Relaxed structures from a DFT study of atomic O adsorbed on Al-terminated RuAl(100) precovered with 13.0 O per nm²

They can include metastable forms and reference structures, such as a clean host or a free molecule. Learned potentials proposed many of the starting structures, and made any amorphous part.

A slab (Al48O15Ru36), relaxed in rev-vdW-DF2 with the first 48 atoms held:
99
Lattice="10.7907 0 0 -4.1503 9.9606 0 0 0 25" pbc="T T F"
Al 0 0 6
Al 4.15 0.83 6
Al 8.3 1.66 6
Al 1.66 2.49 6
Al 5.81 3.32 6
Al -0.83 4.15 6
Al 3.32 4.98 6
Al 7.471 5.81 6
Al 0.83 6.64 6
Al 4.98 7.471 6
Al -1.66 8.3 6
Al 2.49 9.131 6
Ru 2.075 0.415 7.496
Ru 6.225 1.245 7.496
Ru -0.415 2.075 7.496
Ru 3.735 2.905 7.496
Ru 7.886 3.735 7.496
Ru 1.245 4.565 7.496
Ru 5.395 5.395 7.496
Ru -1.245 6.225 7.496
Ru 2.905 7.056 7.496
Ru 7.055 7.886 7.496
Ru 0.415 8.716 7.496
Ru 4.565 9.546 7.496
Al 0 0 8.993
Al 4.15 0.83 8.993
Al 8.3 1.66 8.993
Al 1.66 2.49 8.993
Al 5.81 3.32 8.993
Al -0.83 4.15 8.993
Al 3.32 4.98 8.993
Al 7.471 5.81 8.993
Al 0.83 6.64 8.993
Al 4.98 7.471 8.993
Al -1.66 8.3 8.993
Al 2.49 9.131 8.993
Ru 2.075 0.415 10.489
Ru 6.225 1.245 10.489
Ru -0.415 2.075 10.489
Ru 3.735 2.905 10.489
Ru 7.886 3.735 10.489
Ru 1.245 4.565 10.489
Ru 5.395 5.395 10.489
Ru -1.245 6.225 10.489
Ru 2.905 7.056 10.489
Ru 7.055 7.886 10.489
Ru 0.415 8.716 10.489
Ru 4.565 9.546 10.489
Al 4.147 0.874 11.946
Al 1.703 2.504 11.946
Al -1.708 8.297 11.934
Al 6.655 9.915 11.934
Al 8.257 1.7 11.974
Al 5.756 3.338 11.954
Al -0.856 4.154 12.012
Al 3.36 4.938 11.956
Al 7.467 5.858 11.986
Al 0.883 6.616 11.973
Al 5.025 7.484 11.987
Al 2.503 9.108 12.011
Ru -0.389 2.024 13.318
Ru 0.357 8.72 13.319
Ru 2.074 0.415 13.377
Ru 6.163 1.265 13.431
Ru 7.758 3.782 13.4
Ru 1.288 4.516 13.43
Ru -1.188 6.274 13.389
Ru 2.996 6.957 13.4
Ru 4.587 9.616 13.388
Ru 3.755 2.934 13.506
Ru 7.072 7.91 13.475
Ru 5.439 5.455 13.57
Al 4.062 0.686 15.023
Al 1.561 2.354 15.023
Al -1.667 8.288 15.107
Al 6.63 9.951 15.106
O 6.704 4.659 15.32
Al 8.32 5.358 15.321
O 4.21 6.32 15.319
Al 4.234 8.082 15.322
Al 9.172 2.74 15.449
Al 5.952 3.02 15.455
Al 2.987 4.996 15.456
Al 1.49 7.86 15.451
O -0.096 1.755 15.624
O 4.203 3.609 15.587
O -0.005 8.887 15.624
O 2.423 0.937 15.668
O -1.251 6.626 15.718
O -3.341 8.48 15.701
O 4.935 9.695 15.717
Al 7.309 0.514 15.771
O 5.582 1.235 15.753
O 1.482 3.968 15.751
Al 0.152 5.285 15.773
O -1.277 4.283 16.249
O 2.783 8.77 16.249
O 7.712 2.182 16.264
O 1.537 6.298 16.267

A slab (Al48O15Ru36), relaxed in rev-vdW-DF2 with the first 48 atoms held:
99
Lattice="10.7907 0 0 -4.1503 9.9606 0 0 0 25" pbc="T T F"
Al 0 0 6
Al 4.15 0.83 6
Al 8.3 1.66 6
Al 1.66 2.49 6
Al 5.81 3.32 6
Al -0.83 4.15 6
Al 3.32 4.98 6
Al 7.471 5.81 6
Al 0.83 6.64 6
Al 4.98 7.471 6
Al -1.66 8.3 6
Al 2.49 9.131 6
Ru 2.075 0.415 7.496
Ru 6.225 1.245 7.496
Ru -0.415 2.075 7.496
Ru 3.735 2.905 7.496
Ru 7.886 3.735 7.496
Ru 1.245 4.565 7.496
Ru 5.395 5.395 7.496
Ru -1.245 6.225 7.496
Ru 2.905 7.056 7.496
Ru 7.055 7.886 7.496
Ru 0.415 8.716 7.496
Ru 4.565 9.546 7.496
Al 0 0 8.993
Al 4.15 0.83 8.993
Al 8.3 1.66 8.993
Al 1.66 2.49 8.993
Al 5.81 3.32 8.993
Al -0.83 4.15 8.993
Al 3.32 4.98 8.993
Al 7.471 5.81 8.993
Al 0.83 6.64 8.993
Al 4.98 7.471 8.993
Al -1.66 8.3 8.993
Al 2.49 9.131 8.993
Ru 2.075 0.415 10.489
Ru 6.225 1.245 10.489
Ru -0.415 2.075 10.489
Ru 3.735 2.905 10.489
Ru 7.886 3.735 10.489
Ru 1.245 4.565 10.489
Ru 5.395 5.395 10.489
Ru -1.245 6.225 10.489
Ru 2.905 7.056 10.489
Ru 7.055 7.886 10.489
Ru 0.415 8.716 10.489
Ru 4.565 9.546 10.489
Al 1.675 2.492 11.934
Al 3.342 4.95 11.938
Al -1.703 8.299 11.934
Al -4.126 9.925 11.947
Al 4.166 0.882 11.962
Al 8.281 1.692 11.958
Al 5.759 3.342 11.968
Al -0.867 4.149 12.01
Al 7.47 5.829 11.991
Al 0.872 6.617 11.976
Al 5.027 7.496 11.978
Al 2.506 9.118 12.012
Ru 0.363 8.722 13.322
Ru 2.096 0.421 13.384
Ru 6.218 1.28 13.439
Ru -0.397 2.032 13.353
Ru 7.775 3.726 13.436
Ru 1.259 4.515 13.411
Ru -1.207 6.268 13.399
Ru 2.99 6.966 13.4
Ru 4.601 9.616 13.381
Ru 3.702 2.962 13.472
Ru 5.414 5.462 13.519
Ru 7.088 7.886 13.473
Al 4.163 0.698 15.017
Al 1.625 2.363 15.05
Al -1.629 8.319 15.114
Al -4.129 9.943 15.09
Al 5.624 3.157 15.225
Al 8.275 5.328 15.341
O 4.174 6.316 15.306
Al 4.22 8.072 15.313
O 6.683 4.572 15.382
Al 1.514 7.877 15.448
Al 2.862 5.082 15.481
O 2.515 0.945 15.649
O -0.013 1.734 15.633
O 3.955 3.635 15.647
O 0.038 8.906 15.649
Al 9.226 2.675 15.66
O 1.374 4.002 15.686
O -1.288 6.631 15.704
O -3.304 8.484 15.685
O 4.982 9.629 15.663
O 5.681 1.379 15.752
Al 0.092 5.321 15.767
Al 7.37 0.545 15.918
O -1.303 4.306 16.286
O 1.509 6.311 16.273
O 2.795 8.786 16.266
O 8.038 1.943 16.643

A slab (Al48O14Ru36), relaxed in rev-vdW-DF2 with the first 48 atoms held:
98
Lattice="10.7907 0 0 -4.1503 9.9606 0 0 0 25" pbc="T T F"
Al 0 0 6
Al 4.15 0.83 6
Al 8.3 1.66 6
Al 1.66 2.49 6
Al 5.81 3.32 6
Al -0.83 4.15 6
Al 3.32 4.98 6
Al 7.471 5.81 6
Al 0.83 6.64 6
Al 4.98 7.471 6
Al -1.66 8.3 6
Al 2.49 9.131 6
Ru 2.075 0.415 7.496
Ru 6.225 1.245 7.496
Ru -0.415 2.075 7.496
Ru 3.735 2.905 7.496
Ru 7.886 3.735 7.496
Ru 1.245 4.565 7.496
Ru 5.395 5.395 7.496
Ru -1.245 6.225 7.496
Ru 2.905 7.056 7.496
Ru 7.055 7.886 7.496
Ru 0.415 8.716 7.496
Ru 4.565 9.546 7.496
Al 0 0 8.993
Al 4.15 0.83 8.993
Al 8.3 1.66 8.993
Al 1.66 2.49 8.993
Al 5.81 3.32 8.993
Al -0.83 4.15 8.993
Al 3.32 4.98 8.993
Al 7.471 5.81 8.993
Al 0.83 6.64 8.993
Al 4.98 7.471 8.993
Al -1.66 8.3 8.993
Al 2.49 9.131 8.993
Ru 2.075 0.415 10.489
Ru 6.225 1.245 10.489
Ru -0.415 2.075 10.489
Ru 3.735 2.905 10.489
Ru 7.886 3.735 10.489
Ru 1.245 4.565 10.489
Ru 5.395 5.395 10.489
Ru -1.245 6.225 10.489
Ru 2.905 7.056 10.489
Ru 7.055 7.886 10.489
Ru 0.415 8.716 10.489
Ru 4.565 9.546 10.489
Al 1.677 2.481 11.92
Al 3.333 4.959 11.937
Al -1.695 8.299 11.936
Al 4.153 0.864 11.956
Al 8.3 1.693 11.966
Al 5.754 3.363 11.954
Al -0.873 4.149 12.015
Al 7.478 5.818 11.983
Al 0.868 6.606 11.978
Al 5.033 7.516 11.992
Al 2.512 9.119 12.017
Al -4.125 9.91 11.967
Ru 0.382 8.7 13.34
Ru 2.115 0.411 13.39
Ru 6.196 1.308 13.386
Ru -0.367 2.036 13.361
Ru 7.764 3.719 13.433
Ru 1.25 4.491 13.408
Ru -1.214 6.274 13.409
Ru 2.984 6.977 13.394
Ru 3.686 2.966 13.456
Ru 5.412 5.468 13.497
Ru 7.117 7.837 13.496
Ru 4.607 9.64 13.479
Al 4.224 0.678 15.005
Al 6.582 9.899 14.984
Al 1.662 2.322 15.104
Al 5.575 3.196 15.195
O 4.16 6.326 15.235
Al -1.607 8.352 15.195
Al 4.397 8.088 15.256
Al 8.275 5.302 15.358
O 6.714 4.51 15.473
Al 2.845 5.09 15.462
Al 1.633 7.885 15.487
O 2.587 0.9 15.65
O 3.91 3.634 15.65
Al 7.345 0.551 15.682
O 0.036 1.647 15.656
Al 9.286 2.603 15.689
O 1.359 3.985 15.671
O -1.304 6.628 15.732
O -3.312 8.531 15.713
O 0.127 8.882 15.671
O 5.703 1.436 15.751
Al 0.093 5.323 15.756
O -1.292 4.265 16.272
O 1.531 6.302 16.276
O 2.993 8.792 16.252
O 8.23 1.659 16.632
